{"compound": "Sc4Pd2NiZn", "space_group": "R-3m, #166", "method": "PET-OMat-S (machine-learned potential)", "G_Hill [GPa]": 31.75, "Young's modulus (Voigt–Reuss–Hill average) [GPa]": 85.91, "elastic stiffness c11 [GPa]": 147.0, "elastic stiffness c12 [GPa]": 77.72, "elastic stiffness c13 [GPa]": 67.21, "elastic stiffness c33 [GPa]": 157.7}
{"compound": "YScInN3(010) surface", "space_group": "Pmmn, #59", "system": "film thickness 4.7 Å", "method": "r2SCAN", "IP [eV]": 3.9}
{"compound": "RuRh6Pd", "space_group": "P4/mmm, #123", "system": "neutral rhodium antisite on the palladium site (RhPd), 32-atom host supercell, chemical potentials taken from the elemental phases", "method": "LAK", "remark": "doubtful: it includes the strain energy of another functional's geometry", "E_f [eV]": -0.3}
{"compound": "Pb3S2Te", "space_group": "C2/c", "method": "r2SCAN", "remark": "doubtful", "directionally averaged hole effective mass (harmonic mean) [mₑ]": 0.150}
{"compound": "Hf2AgCu", "space_group": "P4mm, #99", "system": "neutral copper vacancy (VCu), 32-atom simulation cell", "method": "PBEsol", "density of states N(E) averaged over approximately EF ± 0.4 eV [states/eV per atom]": 0.526}
{"compound": "TiMnRhSn", "space_group": "F-43m, #216", "system": "iron atom occupying a manganese lattice site (FeMn), 1 out of 8", "method": "r2SCAN+rVV10", "remark": "doubtful: the moment doesn't fit the electron count, so bands are partly filled on this k-mesh", "total spin magnetic moment of the cell [μ_B]": 23.15, "largest local spin magnetic moment μ_spin [μ_B]": 3.804}
{"compound": "YAsTe", "space_group": "P4/nmm, #129", "system": "neutral tellurium vacancy (VTe), 48-atom simulation cell", "method": "HSE06", "density of states N(E) averaged over approximately EF ± 0.4 eV [states/eV per atom]": 0.161}
{"compound": "ZnO", "space_group": "F-43m, #216", "system": "arsenic atom occupying an oxygen lattice site (AsO), 1 out of 16", "experiment": "undoped ZnO (zinc blende, F-43m): band gap = 3.27 eV", "method": "HSE06", "remark": "doubtful", "calculated largest spacing between adjacent energy levels near the Fermi level [eV]": 0.931}
{"compound": "Zr3PtRhPdAlIn2", "space_group": "Pm, #6", "method": "PBEsol", "remark": "doubtful: the cell and its end members may not have kept one structure", "excess enthalpy over a mechanical mixture of Amm2 Zr3Rh2PdAlIn2 and Amm2 Zr3Pt2PdAlIn2 [meV per atom]": -7.772}
{"compound": "FeZn2Al4Ga2", "space_group": "Amm2", "method": "r2SCAN", "density [g/cm³]": 5.414, "average nearest-neighbor distance ⟨dNN⟩ [Å]": 2.525, "a-axis lattice constant [Å]": 3.049, "lattice parameter b [Å]": 12.32, "c-axis length [Å]": 7.086, "mean Al–neighbor distance (8 nearest neighbors) [Å]": 2.671}
{"compound": "Rb2TeBr4I2", "space_group": "I4/m, #87", "method": "HSE06", "calculated E_gap [eV]": 2.5}
{"compound": "La2PtSi2", "space_group": "C2/m", "system": "(010) surface, 6.4 Å film", "method": "HSE03", "density of states N(E) averaged over approximately EF ± 0.2 eV [states/eV per atom]": 0.661}
{"compound": "SiSe2", "space_group": "P-4m2, #115", "system": "ultrathin sheet, layer number N = 1", "experiment": "bulk SiSe2 (phase not stated): band gap = 2.4 eV", "method": "rVV10", "calculated E_gap [eV]": 1.0}
{"compound": "CoCu7(010) surface", "space_group": "P2_1/m, #11", "system": "film thickness 3.7 Å", "method": "r2SCAN", "surface formation energy [J/m²]": 1.9}
{"compound": "Ta3Ge2(100) surface", "space_group": "P4/mbm, #127", "system": "film thickness 6.8 Å", "method": "r2SCAN", "calculated E_gap [eV]": 0.0}
{"compound": "Ta2Se", "space_group": "P4/nmm, #129", "system": "tungsten atom occupying a tantalum lattice site (WTa) (14-fold site), 1 out of 16", "method": "r2SCAN+D3(BJ)", "substitutional energy [eV]": 0.5}
{"compound": "MoRu7(11-20) surface", "space_group": "P-6m2, #187", "system": "film thickness 4.1 Å", "method": "r2SCAN+SOC", "E_vac − EF [eV]": 4.3}
{"compound": "ordered PbS0.5Se0.125Te0.375", "space_group": "P-1, #2", "system": "neutral selenium antisite on the lead site (SePb) (site 1 of 4), 32-atom host supercell, chemical potentials taken from the elemental phases", "method": "AM05", "remark": "doubtful: it includes the strain energy of another functional's geometry", "E_f [eV]": 2.2}
{"compound": "SrNiAl2", "space_group": "Cmcm, #63", "method": "PBEsol", "remark": "without LO-TO splitting", "highest phonon wavenumber at q = 0 (without LO–TO splitting) [cm-1]": 344}
{"compound": "MnPd3Ga2", "space_group": "P4/mmm, #123", "method": "PBEsol+DMFT", "calculated E_gap [eV]": 0.0}
{"compound": "La2ScTe2S2", "space_group": "I4/mmm", "system": "neutral N interstitial, 35-atom cell, from the pure elements", "method": "r2SCAN+SOC", "remark": "doubtful: it includes the strain energy of another functional's geometry", "E_f [eV]": -2.2}
{"compound": "L10 CoNi(110) surface", "system": "film thickness 5.1 Å", "method": "PBEsol+SOC", "E_vac − EF [eV]": 4.9}
{"compound": "CuBiSe2", "space_group": "Pnma, #62", "system": "magnesium atom occupying a copper lattice site (MgCu), x_Mg = 25%", "method": "r2SCAN", "a-axis lattice constant [Å]": 6.580, "lattice parameter b [Å]": 4.104, "c-axis length [Å]": 15.27, "doped-site bond distance d_avg, averaged over the 4 nearest neighbours [Å]": 2.577, "change in average atomic volume [%]": 2.577}
{"compound": "Ag2ZnSi2", "space_group": "C2/m", "method": "LDA", "calculated E_gap [eV]": 0.0}